Calculated properties

| compound | symmetry | case | functional | calculated direct gap Eg,dir [eV] |
|---|---|---|---|---|
| Al2InScN4 | R3m | +1.5% biaxial strain in the (0001) plane | DFT-PBEsol | 2.510 |
| Ga4NAs2Sb | I-42m | - | DFT-PBEsol | 0.244 |